Computed values

compound & space group & system & theory & result \\
\hline
YAgIn (110) surface & No. 107 & 9.9 Å film & PBE & D(E) averaged from about 0.2 eV below to about 0.2 eV above E$_{F}$ 0.638 states/eV per atom \\
W & Im-3m & - & PBEsol & D(E) averaged from about 0.2 eV below to about 0.2 eV above E$_{F}$ 0.454 states/eV per atom; ⟨v$_{F}$⟩ 8.181 10⁵ m/s \\
Ti$_{2}$PtNiSi$_{2}$ (100) surface & No. 31 & 7.4 Å film & r2SCAN+rVV10 & D(E) averaged from about 0.2 eV below to about 0.2 eV above E$_{F}$ 0.731 states/eV per atom \\
TiHfCN (11$\bar{2}$0) surface & No. 160 & 7.9 Å film & PBEsol & D(E) averaged from about 0.2 eV below to about 0.2 eV above E$_{F}$ 0.283 states/eV per atom \\